DFT (PBE) predicts that Pt2NCl (space group P4_2) (+1% biaxial strain parallel to (001)) has an electronic density of states near the Fermi level (within about 0.4 eV) of 0.618 states/eV per atom, an energy difference ΔE with respect to the unstrained lattice of 1.253 meV per atom and a mean in-plane stress (negative in compression) of 1.115 GPa.
DFT (PBEsol) gives WNiSi (space group Amm2) (at 6 GPa) an electronic density of states near the Fermi level (within about 0.4 eV) of 0.580 states/eV per atom.
DFT (PBE) gives Mg2LaPd9 (space group R-3m) an electronic density of states near the Fermi level (within about 0.4 eV) of 0.643 states/eV per atom.
DFT (PBE) predicts that Ni2ZnHgSb4 (space group P-3m1) has an electronic density of states near the Fermi level (within about 0.4 eV) of 0.397 states/eV per atom.
DFT (PBE) predicts that Ta4Nb4SiCN4 (space group C222) (-4.5% biaxial strain parallel to (001)) has an electronic density of states near the Fermi level (within about 0.4 eV) of 0.390 states/eV per atom.
DFT-LDA predicts that CuIn2O4 (space group Fd-3m) has an electronic density of states near the Fermi level (within about 0.4 eV) of 0.457 states/eV per atom, a spin polarization around the Fermi energy of -91.36 % and a maximum site-projected spin moment of 0.592 Bohr magnetons.
DFT (PBEsol) predicts that Mn (space group Fmmm) (pressure: 20 GPa) has an electronic density of states near the Fermi level (within about 0.4 eV) of 1.775 states/eV per atom and a maximum site-projected spin moment of 0.908 Bohr magnetons. As measured, Mn (α, I-43m) at ambient pressure has an ordered moment of 0.5 μB (for Mn, neutron diffraction).
DFT-LDA predicts that WTi3Se5TeS2 (space group P3m1) (+3% [1-100]/[0001] shear strain) has an electronic density of states near the Fermi level (within about 0.4 eV) of 0.449 states/eV per atom.